Within DFT-r2SCAN, V4Mn2Ga3C3 (C2/c, No. 15) is found to have a N(E_F) of 0.41 per eV per atom.
Within DFT-r2SCAN, LiYPt2Ge2 (P-3m1, No. 164) is found to have a N(E_F) of 0.47 per eV per atom.
HfZr3Zn2 (P4/mmm) was studied in DFT-r2SCAN, where its N(E_F) equals 0.79 per eV per atom.
Within DFT-r2SCAN, Rh3BiTe (Pmc21) is found to have a N(E_F) of 0.62 per eV per atom.
Within DFT-r2SCAN, Mg12Pd6Ga (R-3, No. 148) is found to have a N(E_F) of 0.38 per eV per atom.
Zr3Ni2PtZn3 (P-62m, No. 189) was studied in DFT-r2SCAN, where its N(E_F) equals 0.62 per eV per atom.
RhPd3Sb2 (C2/m, No. 12) was studied in DFT-r2SCAN, where its N(E_F) equals 0.59 per eV per atom.
ScNi6Ge6 (Immm, No. 71) was studied in DFT-r2SCAN, where its N(E_F) equals 0.30 per eV per atom.
Within DFT-r2SCAN, Ag2Zn3Al2 (C2/m, No. 12) is found to have a N(E_F) of 0.28 per eV per atom.
Within DFT-r2SCAN, Pd6AuBi2 (C2/m, No. 12) is found to have a N(E_F) of 0.37 per eV per atom.
Within DFT-r2SCAN, Sc6WTe2 (P-62m, No. 189) is found to have a N(E_F) of 0.83 per eV per atom.
Within DFT-r2SCAN, Ca2Pd3AuAs4 (P-4m2, No. 115) is found to have a N(E_F) of 0.27 per eV per atom.
Within DFT-r2SCAN, Mo4InAlC2 (P-6m2, No. 187) is found to have a N(E_F) of 0.53 per eV per atom.
AgSbTe2 (P4/mmm) was studied in r2SCAN+rVV10, where its N(E_F) equals 0.35 per eV per atom.
BaMg9Pt2 (I41/amd) was studied in DFT-r2SCAN, where its N(E_F) equals 0.60 per eV per atom.
Zr2Ta4C3P3 (C2/c, No. 15) was studied in DFT-r2SCAN, where its N(E_F) equals 0.23 per eV per atom.
Within DFT-r2SCAN, La3CoAg (Pnma, No. 62) is found to have a N(E_F) of 0.79 per eV per atom.
Within DFT-r2SCAN, La2Rh5Ge4 (Fmmm, No. 69) is found to have a N(E_F) of 0.48 per eV per atom.
Pd2TeSe2 (P2_1/m, No. 11) was studied in DFT-r2SCAN, where its N(E_F) equals 0.46 per eV per atom.
FeRhAl2 (P4/mmm) was studied in DFT-r2SCAN, where its N(E_F) equals 0.17 per eV per atom.
YZrTe3 (P21/m) was studied in r2SCAN+rVV10, where its N(E_F) equals 0.13 per eV per atom.
Within DFT-r2SCAN, ZrIrSi2 (Cmcm, No. 63) is found to have a N(E_F) of 0.56 per eV per atom.
LaScSb2 (R-3m, No. 166) was studied in r2SCAN+rVV10, where its N(E_F) equals 0.13 per eV per atom.
Mg8Pt2In (C2/m, No. 12) was studied in DFT-r2SCAN, where its N(E_F) equals 0.32 per eV per atom.